## AlN, gold on the aluminum site (Au_Al), charge 0, spin 1, about C1 symmetry, nucleus: Al with 4 N at 1.87 to 1.90 Å, 3.14 Å from the atom with the most spin
HSE06 results
²⁷Al quadrupolar coupling constant: 3.10 MHz
quadrupolar asymmetry parameter η_Q: 0.39
atomic spin population (Voronoi partitioning): 0.001 electrons
local s-channel spin population (PAW-sphere projection): -0.001 electrons
l = 1 component of the spin population in the atom's PAW sphere: -0.002 electrons
d-orbital spin population in the atom's PAW sphere: 0.002 electrons